## LaErAl<sub>4</sub> (space group F-43m, No. 216)
r2SCAN results
remark: 4f moments left out
magnetic moment: 0.00 μB per atom

## AcCu<sub>3</sub>Zn<sub>2</sub> (space group P6/mmm, No. 191)
r2SCAN results
magnetic moment: 0.00 μB per atom

## MgAl<sub>2</sub>Te<sub>4</sub> (space group R-3m, No. 166)
rev-vdW-DF2 results
magnetic moment: 0.00 μB per atom

## LiPt (space group P-6m2, No. 187)
PBE results
magnetic moment: 0.00 μB per atom

## ZrTaTe<sub>4</sub> (space group Cm, No. 8)
r²SCAN+rVV10 results
remark: the magnetic order is undecided
magnetic moment: 0.17 μB per atom

## Ni<sub>2</sub>Al<sub>2</sub>Si (space group P-3m1, No. 164)
r2SCAN results
magnetic moment: 0.00 μB per atom

## β-brass (CuZn) (space group Pm-3m)
r2SCAN results
magnetic moment: 0.00 μB per atom

## Cs<sub>4</sub>Sb<sub>2</sub>O<sub>5</sub> (space group Amm2, No. 38)
r2SCAN results
magnetic moment: 0.00 μB per atom

## Bi<sub>2</sub>Mn<sub>12</sub>O<sub>25</sub> (space group I4/m, No. 87)
r²SCAN+U results
remark: the magnetic order is undecided
magnetic moment: 1.03 μB per atom

## BaSr<sub>2</sub>TiO<sub>5</sub> (space group P4/mmm, No. 123)
r2SCAN results
magnetic moment: 0.00 μB per atom

## GeClF<sub>3</sub> (space group R3m, No. 160)
r²SCAN+rVV10 results
magnetic moment: 0.00 μB per atom

## iridium monosilicide (space group Cmcm, No. 63)
PBE results
magnetic moment: 0.00 μB per atom

## BaAu2O4 (space group Cmmm)
r²SCAN+rVV10 results
magnetic moment: 0.00 μB per atom

## TiCoGe (space group Pnma, No. 62)
r2SCAN results
magnetic moment: 0.28 μB per atom

## Er2Cu4P5 (space group I4/mmm)
r2SCAN results
remark: 4f moments left out
magnetic moment: 0.00 μB per atom

## Y2GeI2 (space group R-3m)
optB86b-vdW results
magnetic moment: 0.00 μB per atom

## PbAlF<sub>5</sub> (space group C2/c, No. 15)
r2SCAN results
magnetic moment: 0.00 μB per atom

## ferric oxychloride (space group Pmmn, No. 59)
r²SCAN+rVV10 results
magnetic moment: 0.00 μB per atom

## ottemannite tin sesquisulfide
HSE06+D3 results
magnetic moment: 0.00 μB per atom

## Rb<sub>2</sub>Cu<sub>9</sub>S<sub>6</sub> (space group Pm, No. 6)
r2SCAN results
magnetic moment: 0.00 μB per atom

## Ca<sub>2</sub>Y<sub>3</sub>Pb<sub>3</sub> (space group P6<sub>3</sub>/mcm, No. 193)
PBE results
magnetic moment: 0.07 μB per atom

## Y<sub>2</sub>BiO<sub>2</sub> (space group I4/mmm, No. 139)
r²SCAN+rVV10 results
magnetic moment: 0.00 μB per atom

## SrPb(OH)<sub>4</sub> (space group P2, No. 3)
r²SCAN+rVV10 results
magnetic moment: 0.00 μB per atom

## PbZn<sub>26</sub>S<sub>27</sub> (space group F-43m, No. 216)
r2SCAN results
magnetic moment: 0.00 μB per atom

## Sr4Cu13 (space group R-3m)
PBE results
magnetic moment: 0.00 μB per atom

## KSrRu<sub>4</sub>P<sub>4</sub> (space group Cmmm, No. 65)
r2SCAN results
magnetic moment: 0.00 μB per atom

## La<sub>4</sub>Bi (space group I4/m, No. 87)
r²SCAN+rVV10 results
magnetic moment: 0.00 μB per atom

## Pd<sub>3</sub>Tl (space group Pm-3m, No. 221)
r²SCAN+rVV10 results
magnetic moment: 0.00 μB per atom

## PbTh<sub>3</sub>Si<sub>4</sub>O<sub>16</sub> (space group P-4m2, No. 115)
r²SCAN+rVV10 results
magnetic moment: 0.00 μB per atom

## Cs<sub>2</sub>Ba<sub>2</sub>Au<sub>7</sub>Sn<sub>2</sub> (space group R-3m, No. 166)
PBE results
magnetic moment: 0.00 μB per atom

## YZrNi<sub>2</sub> (space group Pmn2<sub>1</sub>, No. 31)
r2SCAN results
magnetic moment: 0.00 μB per atom

## Mg<sub>4</sub>Ti<sub>3</sub>C<sub>2</sub> (space group R-3m, No. 166)
r2SCAN results
magnetic moment: 0.00 μB per atom